Simulation summary

monoclinic gallium oxide, Co substitutional on Ga (CoGa), on the Ga site with 6 O neighbours at a mean 2.00 Å, net spin 0 μB at charge 0 and 1 μB at charge -1, in a metastable form at charge -1
functional: HISS
remark: the spin is unsure; a lower electronic state was found; a real capture probably passes through an excited state; the host also self-traps holes; such barriers missed their lab check, and real ones can be far lower
classical thermal barrier for hole capture from the 1D configuration-coordinate model, starting charge state -1: 0.72 eV
non-radiative hole-capture barrier by Marcus theory, starting from charge state -1: 0.69 eV

tantalum nitride (TaN) (space group P-62m), W impurity, rich limits set by the pure elements or spontaneous vacancies, ignoring other compounds
functional: optB86b-vdW on r2SCAN geometries
remark: the same calculation in r2SCAN missed its lab check; may not be converged with the cell's size; this route is in doubt
Ta-rich equilibrium activation enthalpy of diffusion via V_Ta, with its most stable site as the zero of energy: 6.75 eV
activation energy for Ta-vacancy-mediated diffusion at equilibrium under N-rich conditions, referenced to the most stable site: 4.07 eV

otherwise adsorbate-free InP(110) surface, reaction AsHC(CH3)3* → AsH* + H* + CH2C(CH3)2(g) (β-hydride elimination; the group's β H atom goes to a surface P atom that is bonded to its site) at two bonded surface atoms (In-AsHC(CH3)3 and P-H), 1.47 nm² cell
functional: RPBE//r2SCAN+rVV10
remark: not checked against measurements
ΔE_rxn (separated products): 1.32 eV
reaction energy to the adsorbed products, before desorption: 1.53 eV
E_des (product): -0.22 eV

interstitial H in amorphous In-Si oxide (In:Si = 5:1), mean over samples, Fermi level at the conduction band minimum, against ½H2
functional: DD-PBE0
remark: a learned potential made the glass; the activation energy is too high, to judge by measurements on In-Ga-Zn oxides
formation energy of the most stable site plus percolation barrier for migration, charge +1: 0.43 eV

cubic yttrium oxide, vacancy–N defect pair (VY–NO), charge +2, C1 symmetry, local vibrational mode: the 2nd highest of 3, an asymmetric O-N-O stretch
functional: PBEsol at r2SCAN's lattice
remark: its lab check passed, but had no case like this
wave number within the harmonic approximation: 1225 cm^-1

added rhodium atom in sp²-hybridized amorphous BN, charge 0, mean over cells' lowest sites
functional: r²SCAN
remark: this method missed its lab check; the glass is a bond-switching model; the guest binds to a flaw of the glass in some cells
minimum interatomic distance to Rh: 1.99 Å

Bi-for-Ta substitution in amorphous TaB₂, mean over sites
functional: r²SCAN
remark: not checked against measurements; a learned potential made the glass
E_sub (vs. bulk Bi and bulk Ta): 6.05 eV

α-gallium nitride, Sn–Fe defect pair (SnGa–FeGa), charge 0, spin 2, about Cs symmetry, nucleus: Ga with 4 N at 1.91 to 1.96 Å, 3.13 Å from the atom with the most spin, mean of 2 alike
functional: PBEsol on HSE06 geometries
CQ(⁶⁹Ga): -8.84 MHz
Voronoi spin population of the atom: 0.013 electrons

cubic scandium oxide (space group Ia-3), N–Mg defect pair (NO–MgSc), charge +3, C1 symmetry, local vibrational mode: the 2nd highest of 2, an asymmetric O-N-O stretch
functional: r²SCAN
remark: its lab check passed, but had no case like this
harmonic ¹⁴N → ¹⁵N isotope shift for the defect N atom: -17.6 cm^-1
¹⁶O → ¹⁸O isotope shift of the harmonic frequency for an O atom 1.39 Å from the defect N atom: -15.0 cm^-1

bare Ir(111), surface Ir atom (bonded to 9 Ir, and to Ir of the adsorbate; level with the adsorbate-free surface's top heavy atom; one of 2 alike) beside intact adsorbed (1,5-cyclooctadiene)(ethylcyclopentadienyl)iridium, coverage 0.63 per nm²
functional: RPBE ΔSCF on r2SCAN+rVV10 geometries
remark: its lab check passed, but had no case like this; partly dissociated, with a bond stretched by over 18%
BE(Ir 4f7/2) relative to the Fermi edge with single-line experimental calibration: 60.44 eV
binding energy offset of the iridium 4f7/2 photoemission peak from the substrate's own peak: -0.37 eV

bare Ge(100), with buckled dimers (p(2×2)), Cl atom (bonded to Ge of the surface) of the adsorbed product of the step ZrCl4 → ZrCl3* + Cl*, coverage 0.78 per nm²
functional: PBEsol ΔSCF on r2SCAN+rVV10 geometries
remark: its lab check passed, but had no case like this; the product may have lower forms
Cl 2p3/2 BE (vs. E_vac of the adsorbate-free surface, one-point calibration to experiment): 203.02 eV

H–Si(100)(2×1) with one Si–H bond per dimer atom, N atom (in C6H18N3V; bonded to 2 C and V; one of 3 alike) of the adsorbed product of the step Si-H* + V(NMe2)4 → Si-V(NMe2)3* + HNMe2, coverage 0.85 per nm²
functional: r2SCAN+rVV10
remark: the product may have lower forms
length of the shortest nitrogen–carbon bond: 1.44 Å
longest N-C bond distance: 1.45 Å
N–V bond length: 1.85 Å
height relative to the topmost heavy atom of the surface before adsorption: 3.1 Å

In-Ga-Zn oxide (amorphous, 10:1:1 metal atomic ratio), Zn atom (bonded to 4 O; 1.94 Å from the defect) at an O vacancy (charge +2; the missing O was bonded to 2 In and 1 Zn; nearest metals Zn at 1.9 Å, In at 2.2 Å, In at 2.3 Å, In at 3.2 Å and In at 3.5 Å)
functional: r²SCAN
remark: not checked against measurements; a learned potential made the glass; without the cell's charged background, about 0.2 eV higher per unit of positive charge; with the core hole its sign may differ
initial-state Zn 1s core-level shift (CLS) from the mean Zn binding energy in the defect-free film: 0.24 eV
change in the atom's initial-state Zn 1s binding energy on introducing the defect: 0.41 eV

Nb adatom on Zr(0001)
functional: r2SCAN+rVV10
remark: this method missed its lab check on metal adatoms; the slab's magnetism may be an artefact
Eb of the adatom relative to the free atom (negative = bound): -4.832 eV

bare wurtzite ZnO(10-10), ordered monolayer of the carboxylic acid C5H10O2 (R-COOH → RCOO* + H*, R = butyl, H* on a surface anion)
functional: BEEF-vdW on rev-vdW-DF2 geometries
remark: not checked against measurements; a small difference, which magnifies errors
ΔE_rxn per additional molecule for a coverage change from 2.98 to 3.98 nm⁻² (exothermic if negative): -1.2 eV
ΔE_rxn per additional molecule for a coverage change from 3.98 to 4.47 nm⁻² (exothermic if negative): -1.0 eV

the transition state of the gas-phase ligand exchange MoH2Cp2 + SiCl4 → MoHCp2Cl + SiHCl3, singlet path
functional: ωB97X-D3(BJ)
forming Si–H bond length: 1.49 Å
Si–H Mayer bond order (forming bond): 0.74

transition state for diffusion of N into the Si/Ti-terminated C54-TiSi2(131) surface, axes a < b < c, the most weakly bound atom of an adsorbed layer of 5.4 N atoms/nm² (4 per cell), with the others left on the surface, between its most stable site up to 2.15 Å deep and that 2.15 to 4.3 Å deep
functional: rev-vdW-DF2
frequency ν of the softer of the two N vibrations perpendicular to the diffusion path, host held fixed: 334 cm^-1
vibrational wavenumber of N in the frozen host (upper of two modes normal to the path): 823 cm^-1

amorphous InGaO_x (In/Ga = 1/2), O atom (bonded to 3 Ga at 1.84 to 2.01 Å), defect-free, quenched sample 4
functional: HSE06 on r2SCAN geometries
remark: such values missed their lab check; a learned potential made the glass
¹⁷O quadrupolar coupling constant C_Q: 5.50 MHz

amorphous GaZnO_x (Ga/Zn = 1/2), Zn atom (bonded to 4 O; 2.52 Å from the defect) at interstitial H (charge -1; as a hydroxyl; nearest metals Ga at 2.4 Å, Zn at 2.5 Å, Zn at 2.5 Å, Zn at 2.7 Å and Zn at 2.7 Å)
functional: r²SCAN
remark: not checked against measurements; a learned potential made the glass; metals trap two of the electrons, and in HSE06 such forms are almost never as stable as charge +1; includes a lasting rearrangement of the glass; without the cell's charged background, about 0.2 eV higher per unit of positive charge; with the core hole its sign may differ
initial-state Zn 1s core-level shift (CLS) from the mean Zn binding energy in the defect-free film: -0.04 eV
change in the atom's initial-state Zn 1s binding energy on introducing the defect: 0.52 eV

luzonite Ga3AlAs4 (space group P-43m), Sc on Al's site, an ordered alloy, with the pure elements as reservoirs
functional: r2SCAN with HSE06 band edges
remark: not checked against measurements
midgap formation energy: -0.30 eV
most stable charge state with the Fermi level at midgap: 0.00 e

low quartz (silica), S–Ge defect pair (SO–GeSi), charge -1, spin 1/2, about C1 symmetry, nucleus: S with 1 Si at 2.03 Å and 1 Ge at 2.39 Å, part of the defect, 2.39 Å from the atom with the most spin
functional: PBEsol on HSE06 geometries
remark: a lower, rearranged state exists
³³S quadrupolar coupling constant CQ: 20.0 MHz
Voronoi spin population of the atom: 0.301 electrons

H₃O⁺-assisted hydrolysis of SiF₃–OSi(OH)₃ (a cluster mimicking SiO₂) at the Si–O bond in water, 1 further explicit water, etchant at 1 mol/L, associative path
functional: B3LYP-D4/C-PCM
remark: this method missed its lab check; a lower path may exist; with so few waters the barrier may be far off
Gibbs free energy at 25 °C of the upper point relative to the lower point (points taken from the ωB97M-V barrier): 109.6 kJ/mol

near-interfacial O_i defect in an a-HfO₂/a-Al₂O₃ stack, 1.8 Å into the amorphous HfO2 from interface 1, bonded to 2 Al + 1 O at charge +2, bonded to 4 Al at charge -2
functional: HISS
remark: one site in one model; the defect moves or rebonds away from this site; not converged with the cell's size; its depth differs with its charge; the same calculation in HSE06 missed its lab check
0/-2 trap level above the valence band edge of amorphous HfO₂: 2.35 eV

gaseous SiCl3(dmae), name: trichloro(2-dimethylaminoethoxy)silane
functional: G0W0@ωB97X-D3(BJ)//ωB97X-D3(BJ)
electron binding energy of occupied level 19, numbered downward from the highest with degenerate levels taken together: 17.1 eV
electron binding energy of occupied level 20, numbered downward from the highest with degenerate levels taken together: 18.1 eV
electron binding energy of occupied level 21, numbered downward from the highest with degenerate levels taken together: 19.8 eV

rutile SnO₂, clean (110) surface, ordered monolayer of the thiol C6H6S (R-SH → RS* + H*, R = phenyl, H* on a surface anion), 3.11 molecules per nm², 2 per cell
functional: r2SCAN+rVV10 on rev-vdW-DF2 geometries
remark: this kind of calculation missed its lab check; sensitive to the slab's thickness; such changes were mostly too negative
vacuum level shift ΔE_vac on coating, excluding band bending: -1.30 eV

gas-phase dissociation CrO2H(NMe2)⁺ (rearranged) → CrO2H + NMe2⁺ (rearranged)
functional: ωB97M-V//ωB97X-D3(BJ)
remark: not checked against measurements; unsure, as CCSD(T) disagrees; the double hybrid and the other functionals disagree; spin-contaminated
0 K dissociation energy: 2.25 eV

monoclinic HfO2 (space group P21/c), N on O's site next to interstitial Li, charge +1, spin 1/2, on the O site with 3 Hf at a mean 2.08 Å, about C1 symmetry, nucleus: O with 3 Hf at 2.03 to 2.16 Å, 2.86 Å from the atom with the most spin
functional: DD-PBE0 on HSE06 geometries
remark: this charge is never the stable one
isotropic ¹⁷O hyperfine constant A_iso: -7.84 MHz
electron–nuclear dipolar coupling constant T for ¹⁷O (A∥ = A_iso + 2T): -3.97 MHz
¹⁷O CQ: 0.85 MHz
Voronoi spin population of the atom: 0.022 electrons

Cu substituting for Si at the Σ3 (112)[1-10] symmetric tilt grain boundary in fluorite CoSi2, 2.89 solute atoms per nm²
functional: r2SCAN + Landauer transport
remark: this method missed its lab check on pure metals' clean boundaries; may not be converged
solute contribution to the specific grain boundary resistance: -0.010 fΩ m²
resistance–area product (RA): 1.70 fΩ m²
average probability of electron reflection: 58.0 %
Landauer conductance divided by cross-sectional area: 0.3407 ×10¹⁵ S/m²

monoclinic (P21/c) HfO2 with Mg on 3.12% of the cation sites, compensating vacancies on 1.56% of the O sites and uncompensated vacancies on 3.12% of the O sites, stress-free, one quasi-random Hf31MgO61 cell
functional: r2SCAN+rVV10
remark: not checked against measurements
B_VRH: 187 GPa
Hill average of the shear modulus, μH: 98 GPa

Si vacancy with added H near the interface of nitrided SiO2 on 4H-SiC(11-20), 2.2 Å into the 4H-SiC from interface 1
functional: HSE06
remark: one site in one model; this method missed its lab check
Fermi contact term of the C-13 hyperfine interaction on the highest-spin-density atom, charge state -1: 58.9 MHz

rutile cell of 16 TiO₂ formula units with 2 Ti replaced with Sc and 1 O atom removed, lowest arrangement found, stress-free, space group P1, the ideal rutile cell's axes a ≤ b
functional: LDA
remark: the same calculation in r2SCAN+rVV10 missed its lab check; the rutile cell can't hold a distortion that may lower it; the cell is polar, so this may be a frozen ferroelectric's response; undoped rutile TiO2 comes out much too soft
ω_soft (E ∥ a): 206 cm^-1
ratio of the soft-mode dielectric strength to the ionic permittivity along a: 0.28

InAl3P4 (space group P-43m), Y on In's site, an ordered alloy, in the growth that favours it most, with chemical potentials relative to the elements of -3 eV for Y and 0 eV for In
functional: r2SCAN with HSE06 band edges
remark: not checked against measurements
defect formation energy of the 0 charge state for EF at the valence band edge: 2.12 eV
midgap formation energy: 2.12 eV